Computed values

| formula | space group | case | theory | remark | ZPL of the conduction-band-to-defect transition (initial charge state 0) [eV] | lattice reorganization energy λ (e⁻ capture, initial q = 0) [eV] | average phonon energy for electron capture in charge state 0 [meV] | classical electron capture barrier for charge state 0 [eV] | photoluminescence peak energy for radiative recombination of a conduction-band electron with the defect in charge state 0 [eV] | photoluminescence linewidth at 300 K for recombination of a conduction-band electron with the defect in charge state 0 [eV] |
|---|---|---|---|---|---|---|---|---|---|---|
| ordered In0.25Al0.75P | #215 | Ba replacing In, alloy with ordered site occupancies | DD-RSH-CAM | this method missed its lab check on levels | 1.43 | 0.21 | 34 | 1.74 | 1.22 | 0.26 |